Formula, System, Functional, Remark, Site-to-site variation (standard deviation) of ΔHf for the defect with charge -1 [eV]
Cl on O's site in amorphous InGaZnO4 (cooled at 270 K/ps), "Fermi level at the conduction band minimum, against ½Cl2 and ½O2", HISS, "a learned potential made the glass; not checked against measurements; some of its traps are shallow in r2SCAN, and may ionise in a larger cell", 0.99